Simulation summary

Task: estimate the TPSS result for ZrCl3 (P-31m).
Answer: DOS at the Fermi level 0.877 states/eV per atom

Q: What does PBE+D3(BJ) give for Se$_{3}$Cl$_{2}$ (P2$_{1}$/c, No. 14) (uniaxially strained by +2.4% along [100])?
A: The energy relative to the unstrained structure is 0.805 meV/atom and the uniaxial stress σ (positive in tension) is 0.438 GPa.

Q: What does r²SCAN give for GaCu$_{2}$Sr (R$\bar{3}$m, No. 166) (uniaxially strained by -1% along [0001])?
A: The theoretical band-gap energy is 0.00 eV.

Q: What does WC give for Sn$_{2}$InAu$_{2}$Ag$_{3}$ (Pm, No. 6) (uniaxial [001] strain of -2.4%, laterally clamped)?
A: The average DOS within approximately ±0.2 eV of the Fermi level is 0.317 states/eV per atom.

Q: What does PET-OMat-S (machine-learned potential) give for InCd$_{2}$Ag$_{4}$Pd (R$\bar{3}$m, No. 166) (at p = 3 GPa)?
A: The mean atomic volume is 18.3 Å³/atom.

Q: What does PET-OMat-S (machine-learned potential) give for Al$_{4}$Cu$_{2}$NiAg (Pmmm, No. 47)?
A: The mean atomic volume is 13.8 Å³/atom.

Task: estimate the PBE result for Ni$_{2}$BaAsSb (I4mm, No. 107) (uniaxially strained by +4.5% along [001]).
Answer: mean atomic volume 22.0 Å³/atom

Task: estimate the PBEsol result for MoWN$_{2}$ (Pmm2, No. 25) (uniaxially strained by -2.4% along [001]).
Answer: mean atomic volume 9.9 Å³/atom

Task: estimate the PBEsol result for MoHfCN (P3m1, No. 156).
Answer: density ρ 11.40 g/cm3, average nearest-neighbor distance 2.198 Å, unit-cell edge length a 2.970 Å, c-axis length 5.728 Å and Mo-site bond length averaged over the 6 nearest neighbours 2.171 Å

Q: What does LDA give for MoZrHf$_{2}$N$_{4}$ (P$\bar{6}$m2, No. 187) (P$\bar{6}$m2 ordering, 0% unlike pairs) (remark: doubtful: it includes the strain energy of another functional's geometry)?
A: The enthalpy of formation is -1.51 eV per atom.

Task: estimate the HSE03 result for a 2D sheet of Zr$_{2}$TiS$_{6}$ (+2.4% in-plane uniaxial strain perpendicular to the shortest lattice vector, other dimensions fixed).
Answer: theoretical band-gap energy 1.29 eV

Task: estimate the r2SCAN+rVV10 result for Cu2GaAlO4 (P-3m1) (remark: doubtful).
Answer: harmonic mean of the directional hole effective masses 4.186 m0

Q: What does PET-OMat-S (machine-learned potential) give for AlIn$_{4}$P$_{5}$ (R3m, No. 160) (+1.2% (10$\bar{1}$0) biaxial strain)?
A: The mean atomic volume is 25.6 Å³/atom.

Task: estimate the rev-vdW-DF2 result for hexagonal hafnium diboride.
Answer: average DOS within approximately ±0.2 eV of the Fermi level 0.101 states/eV per atom

Task: estimate the PBE+rVV10L result for Nb$_{3}$TaS$_{8}$ (P3m1, No. 156) (remark: doubtful).
Answer: average DOS within approximately ±0.4 eV of the Fermi level 0.668 states/eV per atom

Task: estimate the rev-vdW-DF2 result for WGeSiO6 (P2) (-1.6% biaxial strain in the (010) plane).
Answer: d$_{max}$ from Si to its first coordination shell 1.677 Å and strain perpendicular to the (010) plane 1.981 %

Q: What does PBEsol give for CuEu$_{2}$O$_{4}$ (I4/mmm, No. 139)?
A: The net spin moment is 1.69 μ_B/atom.

Task: estimate the MACE-MPA-0 (machine-learned potential) result for wolframite-type iron tungstate ([100]–[010] shear strain: +2.25%).
Answer: energy relative to the unstrained structure 0.519 meV/atom and τ$_{shear}$ 0.625 GPa

Task: estimate the LDA result for Zr$_{3}$HfSe$_{8}$ (P$\bar{4}$m2, No. 115) (at p = 1.5 GPa).
Answer: theoretical E$_{g}$ (direct) 0.188 eV

Task: estimate the MACE-MPA-0 (machine-learned potential) result for Co$_{5}$Fe$_{3}$ (Pmm2, No. 25).
Answer: mean atomic volume 11.5 Å³/atom

Q: What does GW (G₀W₀@PBE) give for Ba$_{3}$S$_{2}$Se (P$\bar{6}$m2, No. 187)?
A: The theoretical band-gap energy is 3.30 eV.

Task: estimate the PBE result for CuAu-ordered AlGaN$_{2}$ (P$\bar{4}$m2, No. 115) (uniaxially strained by -3% along [001]).
Answer: mean atomic volume 11.1 Å³/atom

Q: What does r²SCAN give for Ge$_{3}$Sc$_{2}$Se$_{3}$Te$_{3}$ (C2/m, No. 12)?
A: The electron effective mass is 0.64 m0.

Task: estimate the PBE+D3(BJ) result for Ga4TeSeS2 (P3m1) (biaxially strained by -3% in the (0001) plane, cell otherwise fixed) (remark: without LO-TO splitting).
Answer: highest optical phonon frequency at Γ 351 cm^-1

Q: What does MACE-MPA-0 (machine-learned potential) give for SnZnAc$_{2}$ (Fm$\bar{3}$m, No. 225) (remark: without LO-TO splitting)?
A: The highest optical phonon frequency at Γ is 101 cm^-1.

Q: What does PBEsol give for trinickel silicide (Pm$\bar{3}$m, No. 221)?
A: The mean atomic volume is 10.4 Å³/atom.

Q: What does PBE give for Ge$_{2}$BiIn$_{3}$S$_{8}$ (C222, No. 21)?
A: The mean atomic volume is 22.9 Å³/atom.

Task: estimate the PET-OMat-S+D3(BJ) (machine-learned potential) result for indium fluoride (P$\bar{3}$m1, No. 164) (at p = 12 GPa).
Answer: wavenumber of the lowest-lying optical phonon at the Brillouin zone centre (negative if imaginary) 135.7 cm^-1

Task: estimate the PBE result for Mn$_{23}$La$_{2}$Lu$_{4}$ (Imm2, No. 44).
Answer: enthalpy of formation 0.06 eV per atom

Task: estimate the r²SCAN result for HfZrGe2O8 (Cm).
Answer: wavenumber of the lowest-lying optical phonon at the Brillouin zone centre (negative if imaginary) 105.5 cm^-1, average electronic part of the relative permittivity 3.793 and static refractive index n(0) averaged over directions 1.948

Task: estimate the PBE result for W$_{3}$Ni (Fm$\bar{3}$m, No. 225).
Answer: B$_{0}$ 267 GPa

Q: What does CHGNet 0.3.0 (machine-learned potential) give for NiPdGe$_{2}$ (P2$_{1}$/m, No. 11)?
A: The mean atomic volume is 15.3 Å³/atom.